DFT results

hexagonal Ge1 In6 S1 (space group P-6m2), pressurized to 1 GPa / DFT (LDA) / N(E) within ~0.2 eV of EF 0.387 states/eV per atom
tetragonal Cu2 S1 (space group I41/amd), +2.25% biaxial strain parallel to (001), zero out-of-plane strain / DFT (LDA) / N(E) within ~0.2 eV of EF 0.047 states/eV per atom
hexagonal Au2 Sr1 (space group P6/mmm), (0001)-plane biaxial strain: -1% / PBE+D3(BJ) / N(E) within ~0.2 eV of EF 0.325 states/eV per atom / average electron speed at the Fermi level 8.061 10⁵ m/s / strain energy per atom 2.804 meV atom⁻¹ / direction-averaged in-plane stress σip (positive for tension) -1.764 GPa
orthorhombic ordered Zr0.5Hf0.5Si2 (space group F222) / revPBE / N(E) within ~0.2 eV of EF 0.318 states/eV per atom
monoclinic ordered W0.25Mo0.75 (space group P2/m), (001)-plane biaxial strain: +1.5% / PW91 / N(E) within ~0.2 eV of EF 0.582 states/eV per atom
IrMoS4, sheet / DFT (LDA) / N(E) within ~0.2 eV of EF 0.691 states/eV per atom / maximum spin magnetic moment on a single atom 0.001 μB
MoN (space group P63/mmc), +1.6% biaxial strain in the (0001) plane / DFT-PBE / N(E) within ~0.2 eV of EF 0.412 states/eV per atom / strain energy per atom 10.26 meV atom⁻¹ / direction-averaged in-plane stress σip (positive for tension) 10.24 GPa
orthorhombic C4 Nb1 Si3 (space group Cmmm) / DFT (r2SCAN) / N(E) within ~0.2 eV of EF 0.191 states/eV per atom
orthorhombic Si1 Ti1 (space group Cmmm) / AM05 / N(E) within ~0.2 eV of EF 0.533 states/eV per atom
Ta2AlGe (space group Immm) / DFT-PBE / N(E) within ~0.2 eV of EF 0.482 states/eV per atom / average electron speed at the Fermi level 5.237 10⁵ m/s
TaNiGe2Si2 (space group F222) / DFT (r2SCAN) / N(E) within ~0.2 eV of EF 0.576 states/eV per atom
MoP (space group P-6m2) / DFT (r2SCAN) / N(E) within ~0.2 eV of EF 0.372 states/eV per atom / average electron speed at the Fermi level 6.411 10⁵ m/s / direction-averaged Drude plasma frequency 5.500 eV / ab-plane unscreened plasma frequency 5.177 eV / intraband plasma energy for polarisation parallel to the c axis 6.094 eV / ⟨ρλ⟩ (orientational average) 11.48 10⁻¹⁶ Ω m²
cubic C4 Mo3 Ta1 (space group Pm-3m) / DFT-PBEsol (remark: doubtful) / N(E) within ~0.2 eV of EF 0.557 states/eV per atom / C11 739.3 GPa
hexagonal Cl2 P2 Ta1 Y1 (space group P-6m2), in the unit cell of ScTaP2Cl2 / rev-vdW-DF2 / N(E) within ~0.2 eV of EF 0.675 states/eV per atom
rhombohedral Ca2 N1 (space group R-3m) / rSCAN / N(E) within ~0.2 eV of EF 0.277 states/eV per atom / average electron speed at the Fermi level 5.013 10⁵ m/s
orthorhombic Cs1 Ga1 O1 Se1 (space group Pmm2) / DFT-PBE / N(E) within ~0.2 eV of EF 0.205 states/eV per atom / average electron speed at the Fermi level 3.378 10⁵ m/s
Pb3GeSn2 (space group Imm2), +4.5% biaxial strain in the (010) plane / DFT-PBE / N(E) within ~0.2 eV of EF 0.259 states/eV per atom / strain energy per atom 27.76 meV atom⁻¹ / direction-averaged in-plane stress σip (positive for tension) 2.336 GPa
La2MnAlO6 (space group P4/mmm) / DFT-PBEsol (remark: doubtful) / N(E) within ~0.2 eV of EF 0.199 states/eV per atom / DOS spin polarization near EF -44.58 % / maximum spin magnetic moment on a single atom 3.129 μB
hexagonal Bi1 In1 Ni4 (space group P-6m2) / DFT (LDA) / N(E) within ~0.2 eV of EF 0.755 states/eV per atom
orthorhombic ordered Nb0.5Ta0.5VSi2 (space group Pmmm), pressurized to 8 GPa / WC / N(E) within ~0.2 eV of EF 0.579 states/eV per atom
Mn2FePtNi4 (space group Pmm2) / DFT-PBEsol / N(E) within ~0.2 eV of EF 1.186 states/eV per atom / DOS spin polarization near EF 20.86 % / maximum spin magnetic moment on a single atom 3.118 μB
HfWN2 (space group P-6m2), +6.75% shear strain between [0001] and [11-20] / DFT (r2SCAN) / N(E) within ~0.2 eV of EF 0.122 states/eV per atom / strain energy per atom 29.77 meV atom⁻¹ / shear component of the stress tensor 12.62 GPa
Fe2Co2N (space group P4/mmm) / WC / N(E) within ~0.2 eV of EF 0.927 states/eV per atom / DOS spin polarization near EF -40.82 % / maximum spin magnetic moment on a single atom 2.261 μB
ordered TaSe1.5S0.5, ultrathin sheet / DFT-PBE (remark: doubtful) / N(E) within ~0.2 eV of EF 0.441 states/eV per atom